First-principles data

- Ag3Ge5P6 in I-43m: hybrid DFT (HSE06) calculated least direct gap 0.97 eV, calculated band gap with spin-orbit coupling 0.93 eV [experiment: band gap = 0.76 eV (single crystal, p-type)]
- TlZn2NpBr8 in R-3: hybrid DFT (HSE06) calculated least direct gap 3.82 eV
- C14H6F8Si in C2/c: hybrid DFT (HSE06) calculated least direct gap 3.73 eV, calculated band gap with spin-orbit coupling 3.73 eV
- Cd5(BO3)3Cl in Cm: hybrid DFT (HSE06) calculated least direct gap 3.63 eV, calculated band gap with spin-orbit coupling 3.51 eV
- KSr2TaO5 in Immm: hybrid DFT (HSE06) calculated least direct gap 4.98 eV, calculated band gap with spin-orbit coupling 4.85 eV, calculated least direct gap with spin-orbit coupling 4.91 eV
- K2AlF5 in P4/mmm: hybrid DFT (HSE06) calculated least direct gap 8.70 eV, calculated band gap with spin-orbit coupling 8.66 eV
- C3H7N3O4S in P2_1/c: hybrid DFT (HSE06) calculated least direct gap 6.31 eV, calculated band gap with spin-orbit coupling 6.31 eV
- SiAs4Se8 in F-43m: hybrid DFT (HSE06) calculated least direct gap 1.75 eV, calculated band gap with spin-orbit coupling 0.99 eV
- Cs3LiNp3S8 in R-3m: hybrid DFT (HSE06) calculated least direct gap 2.35 eV
- Cs2KMoF6 in Fm-3m: GW (G0W0@r2SCAN) calculated least direct gap 6.08 eV, calculated band gap with spin-orbit coupling 5.91 eV, distance between the two spins' valence tops 4.70 eV, distance between the two spins' conduction bottoms 0.11 eV, quasiparticle weight at valence top 0.82, quasiparticle weight at conduction bottom 0.88
- FrZnVF6 in Imma: hybrid DFT (HSE06) calculated least direct gap 3.73 eV, calculated band gap with spin-orbit coupling 3.71 eV
- Na2NiBr4 in Cmmm: hybrid DFT (HSE06) calculated least direct gap 3.78 eV